Computed values

| Crystal | System | Theory | Remark | Result |
|---|---|---|---|---|
| P replacing one Si atom in the outermost atomic layer of the Si-terminated (112) surface of tetragonal MoSi2 | - | r2SCAN+rVV10 on rescaled rev-vdW-DF2 geometries | the same calculation in rev-vdW-DF2 missed its lab check on pure metals | substitution energy E_sub with PH3 gas minus 3/2 H2 as the P reservoir and solid Si as the Si reservoir -0.53 eV; segregation energy relative to the equivalent site 4.4 Å below the surface (negative if this site is favored) -0.47 eV |
| rutile-phase TiO2 with 2 substitutional Ge on the Ti sublattice per 8-formula-unit supercell | one quasi-random Cm cell relaxed to zero stress and then held at fixed strain, undistorted rutile axes a ≤ b, single domain at 0 K | r2SCAN+rVV10 with its own Born charges and ε∞ | this method missed its lab check; a very soft mode makes the permittivity uncertain along one axis; functionals disagree on whether it's polar; undoped rutile TiO2 comes out much too soft | total (electronic + ionic) dielectric constant along a 270; εb(0) 270; static k value in the c direction 64.4 |
| gaseous CH3C(O)CHC(CF2)OH | - | ωB97M-V//ωB97X-D3(BJ) | not checked against measurements | adiabatic electron affinity Eea 2.05 eV |
| SiO2/Si(001) (model 2) | O atom (bonded to 2 Si at 1.66 to 1.69 Å with an angle of 137°; 1.7 Å from the defect's centre; 1.3 Å into the Si from the interface) at a Si dangling bond (backed by two O and one Si) (charge +1; at the interface) in a stack | HSE | one small model of the interface; the defect has rebonded away from its first site | q_IAO(O) in the ground state -0.89 e |
| P42/nmc Hf0.5Zr0.5O2 containing 6.25 cation% La, compensating O vacancies on 1.56% and further uncompensated O vacancies on 3.12% of the O sites | zero stress, one Hf15Zr15La2O61 special quasirandom structure (SQS) | HSE | not checked against measurements; the tetragonal cell is distorted, and is tetragonal only on average | orientationally averaged ε∞ 4.88 |
| gaseous Rh(CO)(NO) | name: carbonyl(nitrosyl)rhodium | ωB97M-V//ωB97X-D3(BJ) | - | Rh 4d weight in the hole orbital created by vertical ionization 76 %; Rh 5s weight in the hole orbital created by vertical ionization 11 %; r_rms of the orbital vacated on vertical ionisation 1.3 Å |
| gas-phase reaction Ir(hfac)(chd) → Ir(hfac) + chd | chd: 1,3-cyclohexadiene, hfac: hexafluoroacetylacetonato | a collision-limit estimate on ωB97M-V//PBE0-D3(BJ) | not checked against measurements | log₁₀ of the upper-bound high-pressure-limit rate coefficient in s⁻¹ at 200 °C -25.0; log₁₀ of the upper-bound high-pressure-limit rate coefficient in s⁻¹ at 300 °C -17.1; log₁₀ of the upper-bound high-pressure-limit rate coefficient in s⁻¹ at 400 °C -11.5 |
| N on O's site in amorphous In-Ga-Zn oxide (In:Ga:Zn = 1:1:2) | at an O site originally bonded to Zn at 1.98 Å, In at 2.11 Å, Zn at 2.13 Å, In at 2.21 Å, Fermi level at the conduction band minimum, against ½N2 and ½O2 | r²SCAN | a learned potential made the glass; not checked against measurements, and a related check on crystals missed; one site in one model | ΔEf (charge +1) 5.24 eV; ΔEf (charge -1) 3.87 eV |
| initially bare a-Al2O3 after replacement of 0.9 O/nm² with F (2 F per O replaced) | periodic surface cell, 1.11 nm² in area | r2SCAN+rVV10 | a rebuilt layer, which a real surface needn't reach; from a provisional projection; one patch of a glass that a learned potential made; the slab may be too thin | mean ICOHP per F–Al bond, added F with 2 Al neighbours -4.94 eV; ICOBI_avg (F–Al) for added F with 2 F–Al bonds 0.37 |
| α-quartz SiO2(0001) with 9.7 geminal silanols per nm² | etch step (*O)2SiF2 + HCl(g) → (*O)SiClF2 + *OH (HCl breaking the Si-O back bond), 1.44 nm² cell | rev-vdW-DF2//r2SCAN+rVV10 | r2SCAN+rVV10 missed its lab check on barriers; a higher saddle may lie on the way; the saddle covers only a later part of the step | Ea from the adsorbed state 1.64 eV; ΔETS (relative to the separated reactants) 1.15 eV |
| aqueous In(OH)2(H2O)-AsH2 + HBr reaction (In–As cleavage, InAs cluster model) | 3 additional explicit water molecules, 1 M preassociated etchant, incoming ligand binds to the metal first | LC-ωPBE-D3(BJ)/SMD//B3LYP-D4 | this method missed its lab check; the metal has fewer neighbors than in many solids, so may react far more easily than its film; the metal may hold too few waters; ωB97M-V's barriers on metals are below measured ones | ΔG‡ at 25 °C (maximum rise in G from the reactants or any prior minimum) 86.9 kJ/mol; log₁₀(k_TST/s⁻¹) per bond (25 °C, [preassociated etchant] = 1 M) -2.4 |
| the reaction CH3CH2CH2CH2* → CH3CH2CH2CH* + H* on Ru(10-11) | - | rev-vdW-DF2 | this method missed its lab check | forward activation barrier from the adsorbed reactant 0.35 eV |